DFT (LDA) predicts that CaZnO2 in P4/mmm (remark: doubtful: the cell and its end members may not have kept one structure) has an energy of mixing from CaO and ZnO in the Fm-3m structure of 115.0 meV/atom.